Computed values

a-InGaZnO$_4$ slab with 6.9 surface OH per nm², reaction C6H6N* + H* → aniline at a full inhibitor layer of aniline (bound by aniline + OH* → C6H6N* + H2O; 4.3 per nm²), supercell area of 1.16 nm² by transition-state theory on r²SCAN+rVV10 (remark: this method missed its lab check on layers' densities and losses; one patch of a glass that a learned potential made; the slab has a lower form) => log10 of the rate constant of desorption of the gaseous product in s⁻¹ (250 °C) 10.7
SiF* dissociation to F* and Si* on NiSi(111) with mixed Ni/Si termination by optB88-vdW//rev-vdW-DF2 (remark: the same calculation in rev-vdW-DF2 missed its lab check; the surface itself rearranges; only an estimate, as no saddle converged) => activation barrier from the adsorbed reactant 0.91 eV
polar orthorhombic (Pca21) ZrO2 with Y on 6.25% of the cation sites, Gd on 6.25% of the cation sites and compensating vacancies on 3.12% of the O sites, stress-free, one quasi-random Zr28Y2Gd2O62 cell, single domain, axis 1 the long one and 3 along the polarization as counted from fluorite by DFT-HSE06 (remark: not checked against measurements; a more distorted form of the stress-free polar phase is lower) => piezoelectric constant e33 -0.72 C/m², piezoelectric constant e31 -0.67 C/m², piezoelectric constant e32 -1.06 C/m², piezoelectric constant e15 -0.05 C/m², piezoelectric constant e24 0.71 C/m²
decomposition of surface-bound CH$_2$CC to surface-bound CHCC and hydrogen adatom on Mo(111) by rev-vdW-DF2 (remark: this method missed its lab check) => activation barrier from the adsorbed reactant 0.70 eV